Calculations on the (101) surface of Ti4RuPd (P4/mmm) (5.8 Å film) with MVS yield a DOS near E_F (about ±0.2 eV) of 1.026 states/eV per atom.
With optB88-vdW, we obtain for the (10-10) surface of HfNiGa (P-62m) (11.8 Å film) a DOS near E_F (about ±0.2 eV) of 0.595 states/eV per atom.
Calculations on In2Pd2Sc (0001) (P-3m1) (16.4 Å film) with MS-PBEl yield a DOS near E_F (about ±0.2 eV) of 0.367 states/eV per atom.
Calculations on a film with its surfaces parallel to the (10-11) planes of BiFr2F6 (about 8 Å thick (on the ordered crystal's own axes)) with DFT-PBEsol yield a DOS near E_F (about ±0.2 eV) of 0.566 states/eV per atom.
Calculations on Ta2CoSi2 (C2/m) with DFT-PBEsol yield a DOS near E_F (about ±0.2 eV) of 0.495 states/eV per atom, a Hill-averaged shear modulus G_H of 117.4 GPa, a VRH-averaged elastic modulus E of 301.9 GPa, a Poisson's ratio from the Hill-averaged bulk and shear moduli of 0.285, an aggregate compressional wave velocity V_P of 5.835 km/s and a polycrystalline transverse sound velocity of 3.197 km/s.
Calculations on a film with its surfaces parallel to the (100) planes of Au3SbBi2 (about 14 Å thick ({11-20} on the underlying hexagonal axes)) with optB88-vdW yield a DOS near E_F (about ±0.2 eV) of 0.435 states/eV per atom.
Calculations on Cu3NiCo2 (11-20) (P3m1) (6.2 Å film) with vdW-DF-cx yield a DOS near E_F (about ±0.2 eV) of 0.980 states/eV per atom, a degree of spin polarisation around E_F of -67.35 % and a largest local magnetic moment (spin contribution) of 1.863 μB.
Calculations on CuNiBa2 (11-20) (R3m) (8.6 Å film) with DFT-HSE06 yield a DOS near E_F (about ±0.2 eV) of 0.661 states/eV per atom.
Calculations on PtFe3 (100) (I4/mmm) (9.1 Å film) with DFT (LDA) yield a DOS near E_F (about ±0.2 eV) of 1.316 states/eV per atom, a degree of spin polarisation around E_F of -31.18 % and a largest local magnetic moment (spin contribution) of 2.766 μB.
With DFT-r2SCAN, we obtain for Y3Te2Se (110) (I4/mmm) (5.9 Å film) a DOS near E_F (about ±0.2 eV) of 0.402 states/eV per atom.
With r2SCAN+SOC, we obtain for a sheet of PtNb2S4Se2 (C2/m) (2 layers) a DOS near E_F (about ±0.2 eV) of 0.168 states/eV per atom.
Calculations on the (11-20) surface of YRhAl4Ge2 (R-3m) (6.1 Å film) with DFT-r2SCAN yield a DOS near E_F (about ±0.2 eV) of 0.394 states/eV per atom.
Calculations on Ir4BaSi4 (I4/m) with vdW-DF3-opt2 yield a DOS near E_F (about ±0.2 eV) of 0.310 states/eV per atom.
With DFT-PBEsol, we obtain for Rh5W (Amm2) a DOS near E_F (about ±0.2 eV) of 0.989 states/eV per atom, a Hill-averaged shear modulus G_H of 134.8 GPa, a VRH-averaged elastic modulus E of 352.2 GPa, a Poisson's ratio from the Hill-averaged bulk and shear moduli of 0.307, an aggregate compressional wave velocity V_P of 5.877 km/s and a polycrystalline transverse sound velocity of 3.103 km/s.
Calculations on the (10-10) surface of ZrIrP (P-62m) (16.6 Å film) with r2SCAN+SOC yield a DOS near E_F (about ±0.2 eV) of 0.440 states/eV per atom.
With r2SCAN+rVV10, we obtain for the (110) surface of ScPtNiSn (F-43m) (6.8 Å film) a DOS near E_F (about ±0.2 eV) of 0.558 states/eV per atom.
Calculations on a (100) film of WIr3 (about 9 Å thick ({0001} on the underlying hexagonal axes), with Ni for the outermost Ir) with DFT-r2SCAN yield a DOS near E_F (about ±0.2 eV) of 0.854 states/eV per atom.
With GAM, we obtain for InNi2La (P6_3/mmc) a DOS near E_F (about ±0.2 eV) of 0.824 states/eV per atom.
Calculations on BiMg8 (100) (I4/mmm) (4.9 Å film) with WC (remark: doubtful) yield a DOS near E_F (about ±0.2 eV) of 0.628 states/eV per atom.
With DFT-r2SCAN, we obtain for AlIn2Te4 (101) (I-42m) (5.7 Å film) a DOS near E_F (about ±0.2 eV) of 0.739 states/eV per atom.
With DFT-r2SCAN, we obtain for the (110) surface of PuAs (Fm-3m) (12.2 Å film) a DOS near E_F (about ±0.2 eV) of 0.971 states/eV per atom, a degree of spin polarisation around E_F of 96.09 % and a largest local magnetic moment (spin contribution) of 5.209 μB.
With DFT-HSE06, we obtain for GaLa5Se4 (100) (I4/m) (14.4 Å film) a DOS near E_F (about ±0.2 eV) of 0.371 states/eV per atom.
With DFT-r2SCAN, we obtain for NiPt6Mn2 (010) (Fmmm) (11.3 Å film) (remark: not the ground state) a DOS near E_F (about ±0.2 eV) of 0.750 states/eV per atom, a degree of spin polarisation around E_F of 2.34 % and a largest local magnetic moment (spin contribution) of 3.975 μB.
With DFT-PBEsol, we obtain for AlIrLa (10-10) (P-62m) (6.1 Å film) a DOS near E_F (about ±0.2 eV) of 0.592 states/eV per atom.